DFT results

Ti₃Co₅Al₂ in P4/mmm, #123 was studied in r²SCAN (remark: doubtful), where its E_f equals -0.50 eV per atom.
Within SevenNet-0 (machine-learned potential), Ti₄C₃Ge MAX phase is found to have an E_f of -0.92 eV per atom.
Within GGA-PBEsol, a (100)-oriented surface of CrFeCo₂ in I-4m2, #119 (6.9 Å film) (remark: doubtful) is found to have a workfunction of 4.64 eV.
Within GGA-PBEsol, a (010) film of TaW2Mo (about 11 Å thick (on the ordered crystal's own axes)) is found to have a workfunction of 4.79 eV.
The (10-10) surface of HfPdIn in P-62m (13.1 Å film) was studied in r²SCAN, where its D(E) averaged from about 0.2 eV below to about 0.2 eV above EF equals 0.604 states/eV per atom.
A (001)-oriented surface of Mo₆Ag in Fmmm, #69 (15.8 Å film) was studied in r²SCAN+SOC (remark: doubtful: it includes the strain energy of another functional's geometry), where its surface energy σ equals 3.17 J m⁻².
Within SCAN+rVV10, BaSiTe₃ in P-1, #2 is found to have a me* of 0.81 mₑ.
A (001)-oriented surface of Pt₄AuSn in P2₁/m, #11 (6.9 Å film) was studied in SevenNet-l3i5 (machine-learned potential), where its surface energy σ equals 0.81 J m⁻².
Within BEEF-vdW, a lithium atom occupying a palladium lattice site (Li_Pd) (next to 2 Cu, 3 In and 7 Pd) in Pd₄CuIn in C2/m, #12 (1 in 24) is found to have a D(E) averaged from about 0.4 eV below to about 0.4 eV above EF of 0.453 states/eV per atom.
The (101) surface of YGeS in P4/nmm (13.7 Å film) was studied in r²SCAN, where its D(E) averaged from about 0.2 eV below to about 0.2 eV above EF equals 0.176 states/eV per atom.
A neutral native germanium interstitial (Geᵢ) in GeSi₄C₂ in Cm, #8 (42-atom cell) was studied in HSE, where its D(E) averaged from about 0.4 eV below to about 0.4 eV above EF equals 0.118 states/eV per atom.
Within r²SCAN, Cs₄RhO₄ in C2/m, #12 is found to have an a-axis lattice constant of 10.38 Å, a unit cell dimension b of 6.720 Å, a lattice parameter c of 6.685 Å, a theoretical density of 5.245 g/cc, a ⟨dNN⟩ of 2.381 Å and a β (conventional cell) of 108.4 degrees.
A (100)-oriented surface of Mo₃IrPt₂ in P2/m, #10 (9.7 Å film) was studied in r²SCAN, where its workfunction equals 5.08 eV.
A neutral O vacancy (site 2 of 6) in Sc3ZrO6 in P21/m (40-atom cell) was studied in DFT-LDA, where its D(E) averaged from about 0.4 eV below to about 0.4 eV above EF equals 0.130 states/eV per atom.
Within r²SCAN+rVV10, the (010) surface of MnPt2Zn8 in Immm (3.5 Å film) (remark: not the ground state) is found to have a workfunction of 4.28 eV.
Sc2SbTe in R-3m was studied in GGA-PBEsol, where its minimum optical phonon frequency ω_min at the Γ point (imaginary modes negative) equals 119.9 1/cm.
A (11-20)-oriented surface of MgCdZnSe₃ in P3m1, #156 (10.4 Å film) was studied in rSCAN, where its electron affinity equals 3.90 eV.
Within HSE12, a (100)-oriented surface of Mn₅ZnGa₂ in I4/mmm, #139 (9.4 Å film) (remark: doubtful: it includes the strain energy of another functional's geometry) is found to have a surface energy σ of 0.90 J m⁻².
ZrSiO₄ in C2/c, #15 was studied in GGA-PBEsol (remark: doubtful: it relaxed to a cell whose proportions differ from the given one's by over 8%), where its me* equals 3.46 mₑ.
Within PBEsol+DMFT, a palladium atom occupying a zinc lattice site (Pd_Zn) in monoclinic ZnWO₄ (1 in 4) is found to have a largest paramagnetic-state d-shell local moment at long times of 1.544 μ_B and a highest instantaneous on-site magnetic moment of the d electrons of 1.677 μ_B.
Al₃AsP₂ in Cc, #9 was studied in GGA-PBEsol, where its mean interatomic distance between arsenic and its 4 nearest neighbouring atoms equals 2.448 Å and its mean interatomic distance between phosphorus and its 4 nearest neighbouring atoms equals 2.374 Å.
Within GGA-PBEsol, LaRhSi2 in Cmcm is found to have a calculated band gap of 0.00 eV. As measured, LaRhSi2 (Cmcm) has a band gap of 0 eV (oC16 (CeNiSi2 type), a metal, no gap).
Within HSE12s, a neutral vacant molybdenum site (Va_Mo) (next to 5 Se and 1 Te) in Ta₂Mo₂Se₇Te in Pm, #6 (24-atom cell) is found to have a D(E) averaged from about 0.4 eV below to about 0.4 eV above EF of 0.321 states/eV per atom.
Within GGA-PBEsol, a neutral C interstitial in HfZr3P4 in Pm-3m (32-atom cell, from the pure elements) (remark: doubtful) is found to have a formation energy E_f of 3.04 eV.